Calculated properties

formula & case & theory & remark & formation energy ΔE$_{f}$ with respect to 0.5 TiO$_{2}$ + 0.5 GeO$_{2}$, both in the rutile structure [meV per formula unit] \\
\hline
a (001) superlattice of rutile TiO2 and GeO2 & 2 and 2 cation planes in turn, stress-free & r²SCAN+rVV10 & not checked against measurements & 123.4 \\